In-Ga-O in the amorphous phase (In:Ga at. ratio 3:1), O atom (bonded to 3 In at 2.11 to 2.22 Å), pristine structure from quench run 4 / LAK on r2SCAN geometries (remark: such values missed their lab check; a learned potential made the glass) / ¹⁷O quadrupolar coupling constant C_Q 3.56 MHz
a-InGaZnO4 cooled at a rate of 3 × 10¹² K/s, O atom (bonded to 2 In and 1 Zn; to 2 In, 1 Ga and 1 Zn without the defect; 3.93 Å from the defect) at an O vacancy (charge +2; the missing O was bonded to 1 In, 1 Ga and 2 Zn; nearest metals Zn at 1.8 Å, Zn at 1.8 Å, Ga at 2.7 Å, In at 3.0 Å and Zn at 3.0 Å) / LAK on r2SCAN geometries (remark: such values missed their lab check; a learned potential made the glass; includes a lasting rearrangement of the glass) / ¹⁷O quadrupolar coupling constant C_Q 4.60 MHz
In-Zn-O in the amorphous phase (In:Zn at. ratio 1:2), O atom (neighbours Zn at 1.93 Å (which has 4 O), Zn at 2.00 Å (4 O), Zn at 2.17 Å (4 O), In at 2.23 Å (4 O); 2.59 Å from the defect) at interstitial H (charge -1; as H on metal; nearest metals Zn at 1.6 Å, In at 1.9 Å, Zn at 2.7 Å, Zn at 2.8 Å and Zn at 2.8 Å) / r2SCAN (remark: such values missed their lab check; a learned potential made the glass; the structure isn't a minimum in HSE06; usually not the lowest form at this charge) / ¹⁷O quadrupolar coupling constant C_Q 1.07 MHz / quadrupolar asymmetry parameter ηQ 0.50
Ga-Zn-O in the amorphous phase (Ga:Zn at. ratio 1:2), O atom (bonded to 1 Ga and 3 Zn; 3.38 Å from the defect) at interstitial H (charge -1; as a hydroxyl; nearest metals Ga at 2.3 Å, Zn at 2.3 Å, Zn at 2.4 Å, Zn at 2.6 Å and Zn at 2.7 Å) / r2SCAN (remark: such values missed their lab check; a learned potential made the glass; metals trap two of the electrons, and in HSE06 such forms are almost never as stable as charge +1; includes a lasting rearrangement of the glass) / ¹⁷O quadrupolar coupling constant C_Q 2.09 MHz / quadrupolar asymmetry parameter ηQ 0.71